| Crystal | Functional | Energy from the start [eV] |
|---|---|---|
| AlN: AlN with 1 C, 2 Sc and 1 H added, and 2 Al and 1 N removed, in charge state +1, structure 21eed2 | DFT (r2SCAN) | -0.18 |